Simulation summary

HSE06 gives interstitial Co in HfZrO4 [P-1] (an ordered alloy) (remark: a lower state may be missing; this method missed its lab check) a highest stable charge state of 3 e and a minimum stable charge q$_{min}$ of -1 e.

RPBE//r2SCAN+rVV10 predicts that the reaction InCl(g) → InCl* (adsorption of a growth species) on clean (110) surface of GaAs (1.35 nm² cell) (remark: not checked against measurements) has an adsorption energy E$_{ad}$ (more negative means stronger binding) of -0.51 eV.

HSE06 on r2SCAN+rVV10 geometries gives a parallel bilayer of boron phosphide in Ab Bc stacking (sites lettered from the bottom, anions in capitals) (remark: not checked against measurements) an average electrostatic potential at the top-layer atoms relative to the bottom-layer atoms of 148.6 mV.

RPBE on r2SCAN geometries gives Be impurity in titanium nitride (TiN) [Fm-3m] (rich limits set by the pure elements or spontaneous vacancies, ignoring other compounds) (remark: not checked against measurements) a Q$_{int}$ (equilibrium, Ti-rich, from the most stable site) of 4.11 eV and a Q$_{int}$ (equilibrium, N-rich, from the most stable site) of 5.87 eV.

HSE06 (partly with r2SCAN force constants) + T-matrix and Boltzmann transport predicts that a Sc-for-C substitution (ScC) in 4H-silicon carbide [P6$_3$mc] (4H polytype, hexagonal (h) C site, charge +3, 2 unpaired electrons, Sc relaxed off the site, like an interstitial beside a vacancy, no free-carrier scattering, 1e20 defects/cm³, averaged over directions) (remark: the same calculation in r2SCAN missed its lab check on dopants that give free carriers; the defect's scattering is probably a little low; leaves out scattering by the defect's spin or reorientation; from a small supercell, whose images affect the defect strongly) has a κ$_L$ (300 K, defect IFC perturbation only) of 159 W/m·K.

r2SCAN+rVV10 on rescaled rev-vdW-DF2 geometries predicts that H out-diffusion at Si-terminated ZrSi$_2$(021) (axes c < a < b, 1.6 H atoms/nm², from its most stable site 2.58 to 5.16 Å deep to that up to 2.58 Å deep) (remark: not checked against measurements) has an overall energy barrier without zero-point correction of 0.26 eV.

r2SCAN ΔSCF on r2SCAN+rVV10 geometries predicts that a surface O atom (bonded to H and Hf, and to Al of the adsorbate; donating an H bond to O; level with the adsorbate-free surface's top heavy atom) beside intact adsorbed Al(NMe2)3 on HfO$_2$(-111) (monoclinic, hydroxylated, 2.3 terminal OH nm⁻² + 2.3 bridging OH nm⁻²) (coverage 0.76 per nm²) (remark: its lab check passed, but had no case like this) has an E$_B$(O 1s) (adsorbate-free surface E$_{vac}$ = 0, calibrated to one experimental line) of 537.05 eV, an O 1s binding energy shift relative to the substrate peak of 1.85 eV, an O 1s XPS shift due to initial-state effects, measured from the substrate's own peak of 0.60 eV and a final-state contribution to the O 1s core-level shift relative to the substrate peak of 1.25 eV.

HSE06 gives a Mn-for-Ti substitution (MnTi) in antiferrodistortive STO (net spin 4 μB at charge -1 and 5 μB at charge -2) (remark: depends on the cell's size; may include a distortion of the host itself; such energies were too low in their lab check) a vertical absorption energy for exciting an electron from the defect at charge -2 to the conduction band of 1.96 eV and an E$_{em}$ for hole capture at q = -2 (vertical, if radiative) of 1.39 eV.

r2SCAN on r2SCAN+rVV10 geometries predicts that the reaction C=C + NH3 → C(NH2)-CH of one molecule with one C=C bond in amorphous C$_{96}$H$_{54}$ (a-C:H, [H] = 36 at.%) (lowest found in a search over such bonds) (remark: the same calculation in r2SCAN+rVV10 missed its lab check on reaction energies; the glass is a bond-switching model) has a product-state energy with the free molecule plus empty glass as the zero of energy (negative = more stable) of -0.80 eV.

optB88-vdW//rev-vdW-DF2 predicts that MoCl$_4$ adsorbed on the Mo(110) surface precovered with 10.7 × 10^14 NH/cm² (1.12 nm² cell) (remark: the same calculation in rev-vdW-DF2 missed its lab check on clean surfaces; an adsorbed state may be short-lived; it may split as it lands) has a shift in adsorption energy vs. the clean surface (positive if weaker) of 2.59 eV.

DD-RSH-CAM gives a Nb-for-Al substitution (NbAl) in rhombohedral aluminium fluoride a free-to-bound emission linewidth at 300 K (hole capture in charge state 0) of 0.90 eV.

RPBE gives a single Cu adatom on two layers of pseudomorphic Ni on Ru(0001) (remark: the same calculation in r2SCAN+rVV10 missed its lab check on metal adatoms; the adatom is metastable, as it's lower once it enters or rearranges the surface; it's partly embedded in the top layer; the added element's arrangement is assumed) a ΔE$_{ads}$ from the free atom (negative = exothermic) of -2.616 eV.